Calculated properties

Compound & Method & Remark & Energy difference between substitutional W and the most stable state of W there [eV] & Relative energy of the substitutional W–vacancy pair on Mo sites, referenced to the most stable W state there [eV] & W interstitial(cy) energy relative to the W ground-state configuration there [eV] \\
\hline
bcc Mo Σ9 (114)[1$\bar{1}$0] symmetric tilt grain boundary, W diffusion & r2SCAN & this method missed its lab check & 0.00 & 1.67 & 1.61 \\